DFT results

With r2SCAN on HSE06 geometries, we obtain for a Vac_Al-Hᵢ pair in theta-Al₂O₃ (C2/m, No. 12) (charge +1, spin 3/2, on the Al site with 4 O at a mean 1.77 Å, about Cs symmetry, nucleus: Al with 6 O at 1.84 to 1.96 Å, part of the defect, 3.49 Å from the atom with the most spin) (remark: the isotropic part lacks core polarization) an isotropic ²⁷Al hyperfine coupling a of -16.7 MHz and an axial ²⁷Al hyperfine coupling b (A∥ = a + 2b) of 0.28 MHz.
Calculations on a B_Al-Zr_Al pair in wurtzite AlN (charge 0, spin 1/2, about C1 symmetry, nucleus: Al with 4 N at 1.89 to 1.91 Å, 5.31 Å from the atom with the most spin) with DD-PBE0 on HSE06 geometries (remark: the isotropic part lacks core polarization) yield an isotropic ²⁷Al hyperfine coupling a of 13.1 MHz and an axial ²⁷Al hyperfine coupling b (A∥ = a + 2b) of 0.76 MHz.